compound  system  functional  remark  result
Y/Nb-substituted BaTiO3 in the perovskite structure (1 Ti-site Y and 1 Ti-site Nb per 8 f.u.)  Cm symmetry, lowest in energy of the configurations tested, zero-stress cell, axes a_pc ≤ b_pc ≤ c_pc, single domain at constant strain and 0 K  r2SCAN+rVV10 with PBEsol's Born charges and ε∞  this method missed its lab check; the cell is polar, so this may be a frozen ferroelectric's response  average static permittivity ⟨ε_s⟩ 37.0; a-axis static dielectric constant 42.8; b-axis static dielectric constant 42.8; total (ionic + electronic) dielectric constant in the c direction 25.4
P21/c monoclinic phase of ZrO2 with Ce dopants occupying 6.25% of cation sites  Zr30Ce2O64 SQS supercell, one configuration, matched to the polar phase's (001) plane at +3% biaxial strain, own lowest-energy orientation  DFT (r2SCAN)  not checked against measurements  mean strain-clamped static permittivity, electronic plus ionic 21.4; clamped out-of-plane static permittivity, with the long and twofold axes both in the film plane 23.4; mean optical dielectric constant 4.95; smallest principal component of the clamped static dielectric tensor 18.3; middle eigenvalue of the static dielectric tensor at fixed strain 22.5; ε_max^S (static, largest principal value) 23.5
Fe-doped tetragonal (P42/nmc) ZrO2 with Fe on 12.5% of cation sites and compensating vacancies on 3.12% of O sites  zero external stress, random alloy modelled by one Zr28Fe4O62 SQS  hybrid DFT (HSE06)  the same calculation in r2SCAN+rVV10 missed its lab check; the tetragonal cell is distorted, and is tetragonal only on average  mean strain-clamped static permittivity, electronic plus ionic 28.6; smallest principal component of the clamped static dielectric tensor 24.0; middle eigenvalue of the static dielectric tensor at fixed strain 29.6; ε_max^S (static, largest principal value) 32.4
P21/c monoclinic phase of Hf0.5Zr0.5O2 with Ti dopants occupying 6.25% of cation sites  Hf15Zr15Ti2O64 SQS supercell, one configuration, matched to the polar phase's (111) plane at 0% biaxial strain, own lowest-energy orientation  DFT (r2SCAN)  not checked against measurements; the monoclinic phase is strongly distorted  mean strain-clamped static permittivity, electronic plus ionic 27.0; static relative permittivity perpendicular to the film, strain fixed, long axis ~55° and twofold axis ~55° from the normal, normal in its acute angle 22.4; mean optical dielectric constant 4.78; smallest principal component of the clamped static dielectric tensor 17.1; middle eigenvalue of the static dielectric tensor at fixed strain 25.8; ε_max^S (static, largest principal value) 38.0